{"formula": "Li4AgAu3S4", "sg": "C2/m", "xc": "r²SCAN", "atomic volume [Å3/atom]": 19.1}